Relaxed structures from a DFT study of these cases:
- the C-N pair (interstitial C and interstitial N) in Ru (P63/mmc); 96-site supercell
- interstitial C in Ru (P63/mmc); 96-site supercell
- interstitial N in Ru (P63/mmc); 96-site supercell

They can include metastable forms, forms that only their symmetry keeps from distorting, and reference structures, such as a clean host or a free molecule. Many lattices were held, and may come from another functional. Learned potentials proposed many of the starting structures, and made any amorphous part.

A supercell with interstitial C and interstitial N (1 C, 1 N and 96 Ru atoms), relaxed in r2SCAN:
98
Lattice="10.8325 0 0 -5.4162 9.3812 0 0 0 12.8055" pbc="T T T"
Ru 5.318 1.507 1.057
Ru 8.223 1.507 1.057
Ru -0.011 1.559 1.07
Ru 2.719 1.559 1.07
Ru -1.296 3.942 1.075
Ru 1.354 3.903 1.069
Ru 4.004 3.942 1.075
Ru 6.77 4.022 1.057
Ru -2.717 6.247 1.07
Ru 5.426 6.247 1.07
Ru -0.005 6.257 1.069
Ru 2.713 6.257 1.069
Ru 1.354 8.533 1.075
Ru -4.062 8.599 1.067
Ru -1.352 8.611 1.07
Ru 4.061 8.611 1.07
C 6.77 2.345 2.248
Ru 1.354 0.785 3.201
Ru 4.028 0.762 3.224
Ru 9.512 0.762 3.224
Ru 0.001 3.132 3.209
Ru 2.707 3.132 3.209
Ru -1.349 5.47 3.209
Ru 1.354 5.472 3.2
Ru 4.057 5.47 3.209
Ru 6.77 5.511 3.224
Ru -2.705 7.816 3.201
Ru 0.004 7.814 3.209
Ru 2.704 7.814 3.209
Ru 5.413 7.816 3.201
Ru 6.77 0.654 3.256
Ru 5.306 3.191 3.256
Ru 8.235 3.191 3.256
Ru 0.005 1.559 5.341
Ru 2.703 1.559 5.341
Ru 1.354 3.91 5.338
Ru -2.71 6.261 5.341
Ru 0.001 6.254 5.338
Ru 2.707 6.254 5.338
Ru 5.418 6.261 5.341
Ru -4.062 8.599 5.328
Ru -1.36 8.598 5.341
Ru 4.069 8.598 5.341
Ru 5.41 1.56 5.358
Ru 8.131 1.56 5.358
Ru -1.336 3.919 5.376
Ru 4.045 3.919 5.376
Ru 6.77 3.916 5.358
Ru 1.354 8.579 5.376
Ru 1.354 0.778 7.469
Ru 4.055 0.778 7.473
Ru 6.77 0.78 7.473
Ru 9.485 0.778 7.473
Ru 0.011 3.124 7.468
Ru 2.697 3.124 7.468
Ru 5.414 3.128 7.473
Ru 8.126 3.128 7.473
Ru -1.351 5.483 7.468
Ru 1.354 5.472 7.469
Ru 4.059 5.483 7.468
Ru 6.77 5.48 7.473
Ru -2.712 7.82 7.469
Ru -0.008 7.809 7.468
Ru 2.716 7.809 7.468
Ru 5.42 7.82 7.469
Ru 0.006 1.561 9.595
Ru 2.702 1.561 9.595
Ru 5.412 1.561 9.586
Ru 8.129 1.561 9.586
Ru -1.336 3.92 9.57
Ru 1.354 3.911 9.599
Ru 4.044 3.92 9.57
Ru 6.77 3.914 9.586
Ru -2.707 6.261 9.595
Ru 0.002 6.253 9.599
Ru 2.706 6.253 9.599
Ru 5.415 6.261 9.595
Ru -4.062 8.599 9.611
Ru -1.36 8.595 9.595
Ru 1.354 8.578 9.57
Ru 4.068 8.595 9.595
Ru 6.77 0.6 11.688
Ru 1.354 0.788 11.74
Ru 4.016 0.755 11.705
Ru 9.524 0.755 11.705
Ru 0.006 3.132 11.731
Ru 2.702 3.132 11.731
Ru 5.259 3.218 11.688
Ru 8.282 3.218 11.688
Ru -1.347 5.475 11.731
Ru 1.354 5.472 11.742
Ru 4.055 5.475 11.731
Ru 6.77 5.526 11.705
Ru -2.702 7.814 11.74
Ru 0.001 7.81 11.731
Ru 2.707 7.81 11.731
Ru 5.41 7.814 11.74
N 6.77 2.345 12.488

A supercell with interstitial C and interstitial N (1 C, 1 N and 96 Ru atoms), relaxed in r2SCAN:
98
Lattice="10.8325 0 0 -5.4162 9.3812 0 0 0 12.8055" pbc="T T T"
Ru 5.272 1.656 0.936
Ru 8.217 1.532 1.017
Ru 2.666 1.583 1.035
Ru 4.033 3.928 1.04
Ru 6.747 3.984 1.013
Ru -0.007 6.224 1.048
Ru 1.444 8.528 1.026
Ru -1.445 8.579 1.016
Ru -0.013 1.555 1.068
Ru -1.337 3.927 1.055
Ru 1.351 3.912 1.067
Ru 5.419 6.249 1.063
Ru -2.713 6.262 1.067
Ru 2.706 6.27 1.067
Ru -4.052 8.598 1.062
Ru 4.049 8.603 1.067
N 5.419 0.005 2.134
C 6.758 2.325 2.134
Ru 1.369 0.788 3.202
Ru 3.956 0.824 3.242
Ru 9.509 0.766 3.228
Ru -0.006 3.127 3.205
Ru 2.718 3.118 3.202
Ru -1.344 5.472 3.202
Ru 1.348 5.48 3.206
Ru 4.061 5.457 3.2
Ru 6.778 5.496 3.214
Ru -2.731 7.796 3.221
Ru 2.746 7.791 3.233
Ru 5.421 7.817 3.201
Ru 6.923 0.703 3.333
Ru 8.201 3.145 3.256
Ru 5.343 3.192 3.252
Ru 0.028 7.728 3.252
Ru 0.011 1.559 5.347
Ru 1.357 3.907 5.336
Ru 2.719 6.246 5.35
Ru -2.706 6.252 5.343
Ru 5.419 6.255 5.333
Ru -4.062 8.596 5.335
Ru 2.701 1.569 5.363
Ru 5.418 1.56 5.375
Ru 8.159 1.568 5.402
Ru -1.341 3.917 5.375
Ru 4.051 3.913 5.37
Ru 6.775 3.917 5.353
Ru -0.001 6.24 5.372
Ru -1.355 8.594 5.351
Ru 1.365 8.566 5.409
Ru 4.079 8.59 5.353
Ru 1.352 0.78 7.47
Ru 4.058 0.779 7.473
Ru 6.775 0.78 7.478
Ru 9.494 0.776 7.482
Ru 0.006 3.127 7.472
Ru 2.702 3.131 7.473
Ru 5.417 3.132 7.473
Ru 8.129 3.134 7.484
Ru -1.353 5.472 7.48
Ru 1.358 5.468 7.474
Ru 4.065 5.476 7.471
Ru 6.77 5.477 7.468
Ru -2.71 7.815 7.468
Ru -0.004 7.811 7.483
Ru 2.723 7.807 7.485
Ru 5.421 7.814 7.472
Ru 0.002 1.568 9.603
Ru 2.692 1.572 9.589
Ru 5.412 1.567 9.596
Ru 8.128 1.567 9.601
Ru -1.35 3.911 9.606
Ru 1.349 3.911 9.603
Ru 4.049 3.919 9.592
Ru 6.774 3.916 9.59
Ru -2.709 6.255 9.594
Ru -0.001 6.251 9.606
Ru 2.707 6.251 9.604
Ru 5.413 6.259 9.602
Ru -4.068 8.6 9.6
Ru -1.358 8.593 9.591
Ru 1.354 8.595 9.601
Ru 4.068 8.596 9.601
Ru 1.342 0.787 11.724
Ru 4.028 0.775 11.665
Ru 6.766 0.781 11.699
Ru 9.488 0.774 11.704
Ru -0.001 3.13 11.741
Ru 2.691 3.137 11.721
Ru 8.129 3.135 11.721
Ru 5.403 3.159 11.672
Ru -1.357 5.474 11.731
Ru 1.351 5.471 11.739
Ru 4.053 5.48 11.727
Ru 6.771 5.488 11.699
Ru -2.72 7.81 11.702
Ru -0.004 7.814 11.723
Ru 2.717 7.814 11.711
Ru 5.413 7.819 11.738

A supercell with interstitial C and interstitial N (1 C, 1 N and 96 Ru atoms), relaxed in r2SCAN:
98
Lattice="10.8325 0 0 -5.4162 9.3812 0 0 0 12.8055" pbc="T T T"
Ru 5.322 1.508 1.009
Ru 8.227 1.523 0.996
Ru 2.704 1.564 1.044
Ru -1.327 3.927 1.047
Ru 4.029 3.93 1.038
Ru 6.778 4.023 1.015
Ru -0.006 6.245 1.041
Ru 1.363 8.562 1.027
Ru -0.006 1.559 1.064
Ru 1.355 3.907 1.066
Ru -2.719 6.248 1.06
Ru 2.714 6.253 1.057
Ru 5.42 6.251 1.072
Ru -4.068 8.599 1.057
Ru -1.359 8.607 1.052
Ru 4.067 8.609 1.061
C 6.76 2.354 2.095
Ru 6.861 0.728 3.206
Ru 1.359 0.791 3.201
Ru 3.944 0.814 3.199
Ru 9.5 0.766 3.223
Ru -0.009 3.129 3.199
Ru 2.717 3.118 3.201
Ru 5.332 3.217 3.205
Ru 8.206 3.154 3.244
Ru -1.349 5.471 3.2
Ru 1.344 5.481 3.203
Ru 4.051 5.465 3.201
Ru 6.773 5.501 3.224
Ru 0.018 7.727 3.161
Ru -2.738 7.797 3.174
Ru 2.737 7.798 3.173
Ru 5.414 7.819 3.202
N 5.405 0.003 4.346
Ru 0.004 1.555 5.343
Ru 1.358 3.909 5.337
Ru -2.707 6.268 5.342
Ru 2.709 6.263 5.34
Ru 5.413 6.257 5.344
Ru -4.054 8.595 5.332
Ru 4.051 8.589 5.341
Ru 2.668 1.583 5.368
Ru 8.167 1.577 5.378
Ru 5.416 1.694 5.389
Ru -1.349 3.92 5.367
Ru 4.059 3.91 5.366
Ru 6.759 3.908 5.355
Ru -0.003 6.216 5.359
Ru -1.469 8.522 5.383
Ru 1.458 8.515 5.406
Ru 1.349 0.782 7.478
Ru 4.055 0.782 7.49
Ru 6.775 0.782 7.49
Ru 9.488 0.78 7.481
Ru 0.004 3.127 7.467
Ru 2.701 3.131 7.48
Ru 5.416 3.142 7.501
Ru 8.129 3.131 7.477
Ru -1.353 5.47 7.482
Ru 1.355 5.467 7.475
Ru 4.06 5.475 7.476
Ru 6.771 5.474 7.474
Ru -2.722 7.811 7.499
Ru -0.002 7.809 7.494
Ru 2.724 7.806 7.506
Ru 5.418 7.82 7.472
Ru 0.005 1.568 9.601
Ru 2.701 1.567 9.601
Ru 5.415 1.566 9.603
Ru 8.131 1.566 9.602
Ru -1.347 3.91 9.603
Ru 1.353 3.91 9.605
Ru 4.057 3.917 9.608
Ru 6.774 3.916 9.607
Ru 2.71 6.25 9.609
Ru -2.707 6.254 9.604
Ru 0.002 6.25 9.605
Ru 5.415 6.259 9.598
Ru -4.066 8.6 9.61
Ru -1.357 8.597 9.601
Ru 1.356 8.595 9.605
Ru 4.07 8.597 9.605
Ru 1.351 0.786 11.733
Ru 4.047 0.775 11.704
Ru 6.772 0.776 11.716
Ru 9.497 0.776 11.7
Ru 0.005 3.13 11.736
Ru 2.7 3.132 11.731
Ru 5.409 3.137 11.715
Ru 8.134 3.136 11.714
Ru -1.352 5.474 11.729
Ru 1.355 5.47 11.741
Ru 4.061 5.479 11.732
Ru 6.768 5.492 11.707
Ru -2.708 7.817 11.734
Ru -0.002 7.814 11.732
Ru 2.715 7.812 11.727
Ru 5.414 7.816 11.737

A supercell with interstitial C and interstitial N (1 C, 1 N and 96 Ru atoms), relaxed in r2SCAN:
98
Lattice="10.8325 0 0 -5.4162 9.3812 0 0 0 12.8055" pbc="T T T"
Ru 5.326 1.511 1.041
Ru 8.215 1.511 1.041
Ru 6.77 4.013 1.041
Ru 0 1.558 1.074
Ru 2.709 1.558 1.074
Ru -1.313 3.933 1.069
Ru 1.354 3.904 1.07
Ru 4.021 3.933 1.069
Ru -2.713 6.257 1.074
Ru -0.004 6.257 1.07
Ru 2.713 6.257 1.07
Ru 5.421 6.257 1.074
Ru -4.062 8.599 1.059
Ru -1.359 8.603 1.074
Ru 1.354 8.552 1.069
Ru 4.067 8.603 1.074
C 6.77 2.345 2.146
Ru 6.77 0.675 3.242
Ru 1.354 0.781 3.202
Ru 4.029 0.763 3.223
Ru 9.512 0.763 3.223
Ru -0.003 3.132 3.206
Ru 2.711 3.132 3.206
Ru 5.323 3.181 3.242
Ru 8.217 3.181 3.242
Ru -1.351 5.468 3.206
Ru 1.354 5.472 3.203
Ru 4.059 5.468 3.206
Ru 6.77 5.511 3.223
Ru -2.708 7.818 3.202
Ru 0.005 7.817 3.206
Ru 2.703 7.817 3.206
Ru 5.417 7.818 3.202
Ru 0.009 1.561 5.338
Ru 2.699 1.561 5.338
Ru 1.354 3.909 5.337
Ru -2.706 6.263 5.338
Ru 0 6.254 5.337
Ru 2.708 6.254 5.337
Ru 5.414 6.263 5.338
Ru -4.062 8.599 5.335
Ru -1.361 8.593 5.338
Ru 4.069 8.593 5.338
Ru 5.41 1.56 5.353
Ru 8.131 1.56 5.353
Ru -1.338 3.918 5.365
Ru 4.047 3.918 5.365
Ru 6.77 3.917 5.353
Ru 1.354 8.581 5.365
Ru 4.049 0.774 7.446
Ru 9.492 0.774 7.446
Ru 6.77 5.488 7.446
Ru 1.354 0.782 7.468
Ru 6.77 0.777 7.458
Ru 0.009 3.129 7.465
Ru 2.699 3.129 7.465
Ru 5.412 3.13 7.458
Ru 8.129 3.13 7.458
Ru -1.348 5.479 7.465
Ru 1.354 5.472 7.472
Ru 4.056 5.479 7.465
Ru -2.708 7.817 7.468
Ru -0.003 7.809 7.465
Ru 2.711 7.809 7.465
Ru 5.416 7.817 7.468
Ru 5.309 1.502 9.572
Ru 8.231 1.502 9.572
Ru -0.007 1.559 9.598
Ru 2.715 1.559 9.598
Ru -1.314 3.932 9.576
Ru 1.354 3.906 9.605
Ru 4.022 3.932 9.576
Ru 6.77 4.032 9.572
Ru -2.715 6.251 9.598
Ru -0.003 6.256 9.605
Ru 2.711 6.256 9.605
Ru 5.423 6.251 9.598
Ru -4.062 8.599 9.601
Ru -1.355 8.607 9.598
Ru 1.354 8.553 9.576
Ru 4.063 8.607 9.598
N 6.77 2.345 10.658
Ru 1.354 0.789 11.735
Ru 4.012 0.753 11.736
Ru 9.528 0.753 11.736
Ru -0.005 3.133 11.734
Ru 2.713 3.133 11.734
Ru -1.351 5.466 11.734
Ru 1.354 5.472 11.746
Ru 4.06 5.466 11.734
Ru 6.77 5.53 11.736
Ru -2.702 7.814 11.735
Ru 0.007 7.819 11.734
Ru 2.701 7.819 11.734
Ru 5.41 7.814 11.735
Ru 6.77 0.659 11.754
Ru 5.31 3.188 11.754
Ru 8.23 3.188 11.754
